compound  space group  system  functional  result
ordered Mg0.5Cd0.5Zn2Rh4Sn  I4/mmm, no. 139  -  SevenNet-l3i5 (machine-learned potential)  average volume per atom 15.2 Å^3/atom
CsRbPdSe2  Imm2, no. 44  -  PET-OMat-S (machine-learned potential)  energy relative to the C2/m ordering with 71% unlike pairs 0.285 meV atom⁻¹
BeAg2SnSe4  I-4  -  r2SCAN  average volume per atom 24.5 Å^3/atom
Sc8Mn3SnN2  Amm2  on the lattice of Sc8SnGe3N2  r2SCAN  magnetic moment 0.59 μ_B/atom